Calculated properties

## AlN (aluminum nitride), complex of Ga incorporated on the Al sublattice and Li incorporated on the Al sublattice, charge +1, spin 3/2, about Cs symmetry, nucleus: N with 3 Al at 1.87 Å and 1 Li at 2.01 Å, 3.28 Å from the atom with the most spin
HSE results
a_iso(¹⁴N): 5.51 MHz
nitrogen-14 anisotropic hyperfine parameter (A∥ − a)/2: 3.58 MHz
¹⁴N quadrupole coupling constant e²qQ/h: 1.40 MHz
asymmetry parameter of the electric-field-gradient (EFG) tensor: 0.01
∫(ρ↑ − ρ↓) dV over the atom's Voronoi cell: 0.259 electrons
l = 0 projected spin population in the atom's PAW sphere: 0.009 electrons

## h-boron nitride, complex of C incorporated on the B sublattice and a N-on-B antisite, at the measured lattice, charge 0, spin 1/2, about C1 symmetry, nucleus: N with 2 N at 1.40 to 1.41 Å, part of the defect and with the most spin
PBEsol on HSE06 geometries results
a_iso(¹⁴N): 24.2 MHz
nitrogen-14 anisotropic hyperfine parameter (A∥ − a)/2: 34.0 MHz
¹⁴N quadrupole coupling constant e²qQ/h: 4.31 MHz
∫(ρ↑ − ρ↓) dV over the atom's Voronoi cell: 0.567 electrons